Calculated properties

* the reaction N2O* → NO* + N* on Rh(111) precovered with 2.5 Me-amd per nm², 1.57 nm² cell, Me-amd: N,N'-dimethylacetamidinate: r2SCAN+rVV10//rev-vdW-DF2 (remark: not checked against measurements; the slab's lower magnetic state isn't used) ΔrE for separately adsorbed species -2.00 eV
* Ir(hexafluoroacetylacetonate)* + O* → Ir* + CF3C(O)2CHC(CF3)O* on Ir(100), hfac: hexafluoroacetylacetonate: RPBE//rev-vdW-DF2 (remark: this method puts whole depositions too far uphill) ΔrE for separately adsorbed species 0.41 eV
* dissociation of adsorbed AlH2Cl into AlH2* and Cl* on Al-terminated Ni2Al3(10-11): RPBE//rev-vdW-DF2 (remark: this method puts whole depositions too far uphill) ΔrE for separately adsorbed species -0.10 eV
* reaction (MeCp)* → cyclo[C(CH2)CHCHCHCH]* + H* on Si-terminated ZrSi2(021) (axes c < a < b): optB88-vdW//rev-vdW-DF2 (remark: not checked against measurements) ΔrE for separately adsorbed species -0.36 eV
* the reaction SiF2N(CH3)2* → N(CH3)2* + SiF2* on Ni/Si-terminated NiSi(010) (axes b < a < c): rev-vdW-DF2 (remark: not checked against measurements) ΔrE for separately adsorbed species 0.12 eV
* La2Si2O7 in non-crystalline form, reaction La-O + NH3 → La-NH2 + H-O of one molecule with one La-O bond, at one 2.64 Å bond picked as typical, with the attacked La bonded to 8 O, and the leaving O to 1 Si and 3 La at angles of 94°, 98° and 113° to the bond: rev-vdW-DF2 on r2SCAN+rVV10 geometries (remark: the same calculation in r2SCAN+rVV10 missed its lab check on reaction energies; a learned potential made the glass; other bonds change too; the search is unsure in glasses with a metal; the attacked bond doesn't fully break) ΔrE relative to the infinitely separated molecule and glass, negative if exoergic 1.19 eV
* SiH2I2* → SiH2I* + I* over Si-terminated TaSi2(10-12) in the presence of 3.9 N(CH3)2 per nm², 1.53 nm² cell: RPBE//rev-vdW-DF2 (remark: not checked against measurements; an adsorbed state may be short-lived; it may split as it lands; the surface itself rearranges; the layer rearranges into a higher form than its reference, and a lower one may exist) ΔrE for separately adsorbed species 0.32 eV
* the reaction N2* → 2 N* on Ru(10-15) precovered with 8.9 NH per nm², 1.35 nm² cell: RPBE//rev-vdW-DF2 (remark: not checked against measurements; the layer rearranges into a higher form than its reference, and a lower one may exist) ΔrE for separately adsorbed species 0.96 eV
* reaction TiCpCl3* + SiH3* → TiCpCl2* + SiH3Cl* on Si/Ti-terminated C54-TiSi2(131) (axes a < b < c): r2SCAN+rVV10//rev-vdW-DF2 (remark: this method puts whole depositions too far uphill) ΔrE for separately adsorbed species -0.32 eV
* the reaction Cu(CH3)* + H* → Cu* + CH4* on Al/Cu-terminated θ-CuAl2(101): r2SCAN+rVV10//rev-vdW-DF2 (remark: this method puts whole depositions too far uphill) ΔrE for separately adsorbed species -0.12 eV
* Ge(110), with one F on each top Ge atom, etch step F(g) → F (on the site's own Ge), with the surface's Ge-Ge parted (the first reaction of F• near the Ge-Ge back bond of (*Ge)(*GeF)GeF2; once the site has reacted with 1 F2), 1.36 nm² cell: RPBE//r2SCAN+rVV10 (remark: not checked against measurements) E(product) − E(separated reactants) -2.78 eV
* dissociation of adsorbed Mo(CO)5 into adsorbed Mo(CO)4 and CO on the Si-terminated Mo5Si3(110) surface: optB88-vdW//rev-vdW-DF2 (remark: this method puts whole depositions too far uphill; a ligand is bound by another atom than usual) ΔrE for separately adsorbed species -0.67 eV
* reaction of adsorbed cyclo[C(CO)CHCHCHCH] with adsorbed O to adsorbed cyclo[C(CO)CCHCHCH] and OH on Pt(111): optB88-vdW//rev-vdW-DF2 (remark: not checked against measurements) ΔrE for separately adsorbed species 0.62 eV
* hydroxylated monoclinic HfO2(-111), with 2.3 terminal OH and 2.3 bridging OH per nm², reaction O-H* + SiH2(NHtBu)2 → O-SiH2(NHtBu)* + tBuNH2 (first ligand exchange), 1.31 nm² cell: rev-vdW-DF2//r2SCAN+rVV10 (remark: not checked against measurements) overall reaction energy ΔE (isolated reactants → isolated products) -0.33 eV, energy of the separated products relative to the separated reactants for the best site identified -1.44 eV, reaction energy from isolated reactants to adsorbed products (before desorption) -0.89 eV, E_des of the gas-phase product 0.56 eV
* (0001) surface of α-Al2O3, hydroxylated with 5.1 terminal and 5.1 bridging OH per nm², reaction O-H* + AlCl3 → O-AlCl2* + HCl (first ligand exchange), 1.37 nm² cell: RPBE//r2SCAN+rVV10 (remark: not checked against measurements) overall reaction energy ΔE (isolated reactants → isolated products) -0.68 eV
* HfSiO4 in non-crystalline form, reaction Si-O + NH3 → Si-NH2 + H-O of one molecule with one Si-O bond, at one 1.62 Å bond picked as typical, with the attacked Si bonded to 4 O, and the leaving O to 2 Si at an angle of 133° to the bond: r2SCAN on r2SCAN+rVV10 geometries (remark: the same calculation in r2SCAN+rVV10 missed its lab check on reaction energies; a learned potential made the glass; other bonds change too; the search is unsure in glasses with a metal; the search may have missed a lower form) ΔrE relative to the infinitely separated molecule and glass, negative if exoergic -0.29 eV
* the reaction ZrF4* + AlI3* → AlFI3* + ZrF3* on Al-terminated D023-ZrAl3(110): RPBE//rev-vdW-DF2 (remark: this method puts whole depositions too far uphill) ΔrE for separately adsorbed species 1.04 eV
* SiOₓ glass (x = 1.75, simulated as Si40O70), reaction Si-Si + NH3 → Si-NH2 + H-Si of one molecule with one Si-Si bond, mean over 3 typical bonds: r2SCAN on r2SCAN+rVV10 geometries (remark: the same calculation in r2SCAN+rVV10 missed its lab check on reaction energies; the glass is a bond-switching model; many such bonds gave no path) ΔrE relative to the infinitely separated molecule and glass, negative if exoergic 0.44 eV
* the reaction TiCpCl2* → TiCl2* + (Cp)* on Si/Ti-terminated Ti5Si3(0001): RPBE//rev-vdW-DF2 (remark: this method puts whole depositions too far uphill; the program warned about an electronic state; an adsorbate's ring lies on the surface, and has nearly left its metal) ΔrE for separately adsorbed species 0.03 eV
* dissociation of adsorbed H2O into OH* and H* on Al-terminated NiAl(100): RPBE//rev-vdW-DF2 (remark: not checked against measurements) ΔrE for separately adsorbed species -1.42 eV
* organosilicate glass (SiCOH) with 25% of its bridges as Si-CH2-Si (Si32C16O48H32 model), reaction Si-C + CH3OH → Si-OCH3 + H-C of one molecule with one Si-C bond, at one 1.86 Å bond picked for a low transition state, with the attacked Si bonded to 3 O and 1 C, and the leaving C to 2 H and 2 Si at angles of 108°, 111° and 114° to the bond: r2SCAN on r2SCAN+rVV10 geometries (remark: the same calculation in r2SCAN+rVV10 missed its lab check on reaction energies; the glass is a bond-switching model) ΔrE relative to the infinitely separated molecule and glass, negative if exoergic -0.52 eV
* decomposition of SiH3Cl* to SiH3* + Cl* over Co/Si-terminated CoSi(100) in the presence of coadsorbed PF3 (4.3 nm⁻²), 1.17 nm² cell: rev-vdW-DF2 (remark: not checked against measurements; it may split as it lands) ΔrE for separately adsorbed species -0.23 eV
* β-Si3N4(0001) passivated by 6.0 NH2 and 6.0 NH per nm², etch step (*N)2(*NH)Si(NH2) + HF(g) → (*N)(*NH)SiF(NH2) + *NH (HF breaking the Si-N back bond (to *N)), 1.50 nm² cell: ωB97M-V//r2SCAN+rVV10 (remark: not checked against measurements) E(product) − E(separated reactants) -0.01 eV, ΔE_rxn (separated reactants → product, most favourable site found) -0.28 eV
* Si(110):H (1 H per top Si), etch step (*Si)(*SiH)2SiH + F2(g) → (*Si)(*SiH)2SiF + HF(g) (F2 replacing H), 1.25 nm² cell: HSE06-D3(BJ)//r2SCAN+rVV10 with a CCSD(T) cluster correction (remark: not checked against measurements) overall reaction energy (isolated reactants to isolated products) -6.74 eV
* SiH2OCH3* → CH3O* + SiH2* on the Si-terminated HfSi(210) surface (b < c < a): RPBE//rev-vdW-DF2 (remark: not checked against measurements) ΔrE for separately adsorbed species -0.29 eV
* the reaction Hf(HN(CH3)2)(N(CH3)2)3(NH)* → Hf(N(CH3)2)3(NH)* + HN(CH3)2* on Hf/N-terminated HfN(100): rev-vdW-DF2 (remark: this method puts whole depositions too far uphill) ΔrE for separately adsorbed species -0.45 eV
* otherwise H-saturated 4H-SiC(0001), reaction Si2H6(g) → SiH3* + SiH3* (dissociative adsorption) at two neighbouring top atoms (bare Si and bare Si), 0.98 nm² cell: ωB97M-V//r2SCAN+rVV10 (remark: not checked against measurements; its electronic state is in doubt) energy of the product relative to the separated reactants -3.36 eV
* reaction Al(CH3)I* → AlI* + CH3* on Al/Cu-terminated η2-CuAl(001) (axes b < c < a): rev-vdW-DF2 (remark: this method puts whole depositions too far uphill) ΔrE for separately adsorbed species -0.07 eV
* reaction CCCC* → 2 C2* on Sc/Si-terminated ScSi(010) (axes c < a < b): optB88-vdW//rev-vdW-DF2 (remark: not checked against measurements) ΔrE for separately adsorbed species -0.29 eV
* clean InAs(001)-β2(2×4), reaction H2O(g) → OH* + H* (dissociative adsorption) at the two atoms of one dimer (bare As and bare As), the dimer is a top one, 2.96 nm² cell: RPBE//r2SCAN+rVV10 (remark: not checked against measurements) energy of the product relative to the separated reactants 1.42 eV
* α-cristobalite SiO2(101) surface with 4.9 single silanol groups/nm², reaction B-O-H* + InMe3 → B-O-InMe2* + CH4 (next cycle's ligand exchange; following O-H* + BCl3 → O-BCl2* + HCl and then O-BCl2* + H2O → O-BCl(OH)* + HCl and then O-BCl(OH)* + H2O → O-B(OH)2* + HCl; the grafted B is bonded to one O of the surface), 1.63 nm² cell: r2SCAN+rVV10 (remark: not checked against measurements; other bonds change too) overall reaction energy ΔE (isolated reactants → isolated products) -1.68 eV, reaction energy from isolated reactants to adsorbed products (before desorption) -1.77 eV, E_des of the gas-phase product 0.09 eV
* dissociation of adsorbed AlH(CH3)F into adsorbed AlH(CH3) and F on the Al/Ru-terminated RuAl(110) surface: RPBE//rev-vdW-DF2 (remark: this method puts whole depositions too far uphill) ΔrE for separately adsorbed species 0.54 eV